Crystal	Case	Functional	Remark	Result
substitutional Ca on the Ga site near the interface of Si3N4 on the polar faces of GaN	3.0 Å into the GaN from interface 1, the Ga face, (0001), of GaN against Si3N4	TASK	one site in one model; the same calculation in HSE06 missed its lab check	Fermi level position above the GaN VBM where the stable charge state changes between 0 and -1 0.33 eV
an N dangling bond (backed by three Ga) with added F near the interface of Al2SiO5 on GaN(0001)	1.2 Å into the GaN from interface 2, the N face, (000-1), of GaN against Al2SiO5	r²SCAN	one site in one model; a metastable level in HSE06; a lower structure may be missing; the carrier is trapped on other atoms nearby; the same calculation in HSE06 missed its lab check	Fermi level position above the GaN VBM where the stable charge state changes between +1 and 0 0.22 eV
V_GaH_3 complex near the Al2O3/GaN(0001) interface	0.8 Å into the GaN from interface 1, the Ga face, (0001), of GaN against Al2O3	r²SCAN	one site in one model; one charge is only metastable; the same calculation in HSE06 missed its lab check	Fermi level position above the GaN VBM where the stable charge state changes between +1 and 0 -0.19 eV
an N vacancy with added O near the interface of SiO2 on GaN(1-100)	0.5 Å into the GaN from interface 1	HSE06	one site in one model; a metastable level; this method missed its lab check	Fermi level position above the GaN VBM where the stable charge state changes between +1 and 0 3.15 eV; Fermi level position above the GaN VBM where the stable charge state changes between 0 and -1 2.72 eV